formula; symmetry; system; method; remark; result
Pd2CuSn; P4/mmm; -; DFT-r2SCAN; -; DOS near EF (about ±0.4 eV) 0.458 states/eV per atom
LaYAuZn; F4̄3m; neutral point defect Au_Zn, cell size N_atoms = 32; DFT-r2SCAN; -; DOS near EF (about ±0.4 eV) 0.764 states/eV per atom
LaPt2PdSi2; C2/m; Ir substituting for Pt, 1 in 8; HISS; -; DOS near EF (about ±0.4 eV) 0.249 states/eV per atom
FeCoSi; P6̄2m; neutral point defect Fe_Co, cell size N_atoms = 27; HSEsol; -; "DOS near EF (about ±0.4 eV) 0.215 states/eV per atom; electron spin polarization in an energy window around EF 3.29 %; net spin magnetization integrated over the cell 32.09 μB; maximum local spin moment 2.863 μB"
hexagonal palladium monotelluride; -; point defect As_Te, 1-in-24 replacement; DFT-PBEsol; doubtful; DOS near EF (about ±0.4 eV) 0.418 states/eV per atom
Mg2ZrRh; C2/m; neutral Rh vacancy, 32-atom cell; DFT-r2SCAN; -; DOS near EF (about ±0.4 eV) 0.559 states/eV per atom
CaMgIn; P4/nmm; point defect Zn_Mg, 1-in-16 replacement; DFT (LDA); -; DOS near EF (about ±0.4 eV) 0.522 states/eV per atom
YbRu₂Si₂; I4/mmm; -; DFT-r2SCAN; doubtful: the average over energy may be far from the value at the Fermi level itself, and can even change the other way; DOS near EF (about ±0.4 eV) 2.936 states/eV per atom
Ca₂Au₈Sn; P1̄; -; TASK; -; DOS near EF (about ±0.4 eV) 0.297 states/eV per atom
Cr₃N; P312; -; DFT-r2SCAN; -; DOS near EF (about ±0.4 eV) 0.942 states/eV per atom
ZrNi₂Si₂; I4/mmm; point defect Zn_Si, 1-in-10 replacement; MS-B86bl; -; DOS near EF (about ±0.4 eV) 0.632 states/eV per atom
Ni₂AuSn₄; R3̄m; point defect Cd_Au, 1-in-4 replacement; DFT-HSE06; -; DOS near EF (about ±0.4 eV) 0.314 states/eV per atom
vanadium dioxide; I4/m; -; DFT-PBEsol; -; "DOS near EF (about ±0.4 eV) 0.468 states/eV per atom; electron spin polarization in an energy window around EF 88.05 %; maximum local spin moment 0.837 μB"
Ta₅B₂Si; Fmmm; point defect Ge_Si, 1-in-4 replacement; r2SCAN+D3(BJ)-ATM+SOC; -; DOS near EF (about ±0.4 eV) 0.314 states/eV per atom
Ti2Cr2C3N; R-3m; neutral Ti vacancy, 32-atom cell; r2SCAN+rVV10; -; "DOS near EF (about ±0.4 eV) 0.368 states/eV per atom; electron spin polarization in an energy window around EF 38.70 %; net spin magnetization integrated over the cell 12.03 μB; maximum local spin moment 1.836 μB"
tetragonal MnV₂O₄; I4₁/amd; point defect Ti_V, 1-in-8 replacement; r2SCAN+rVV10; "not the ground state; doubtful: the cells may differ in a second way, such as a distortion that only some of them made, so their differences needn't come from the stated change"; DOS near EF (about ±0.4 eV) 0.310 states/eV per atom
Ti₁₃Si₃; Pmm2; point defect Ga_Si (site 3 of 3), 1-in-6 replacement; DFT-r2SCAN; -; DOS near EF (about ±0.4 eV) 0.950 states/eV per atom
Ca₂AuCu; P4/mmm; point defect Zn_Cu, 1-in-8 replacement; DFT-HSE06; -; DOS near EF (about ±0.4 eV) 0.575 states/eV per atom
HfTa₃C₂; P6₃/mmc; neutral point defect Oᵢ, cell size N_atoms = 48; SOGGA; -; DOS near EF (about ±0.4 eV) 0.549 states/eV per atom
CuSn₂; Fm3̄m; -; DFT-r2SCAN; doubtful; DOS near EF (about ±0.4 eV) 0.454 states/eV per atom
Sc₂Ru₁₂P₇; P6̄; neutral point defect V_P (5-fold site), cell size N_atoms = 42; DFT-r2SCAN; -; DOS near EF (about ±0.4 eV) 0.579 states/eV per atom
Sc₂RuNi; P4/mmm; -; r2SCAN+SOC; -; DOS near EF (about ±0.4 eV) 0.405 states/eV per atom
Sr₂Pd₅Au₅; Pmmm; point defect Ca_Sr (next to 6 Au and 12 Pd), 1-in-4 replacement; SCAN+rVV10; -; DOS near EF (about ±0.4 eV) 0.469 states/eV per atom
TaAl; P6₃/mmc; -; DFT-r2SCAN; -; DOS near EF (about ±0.4 eV) 0.439 states/eV per atom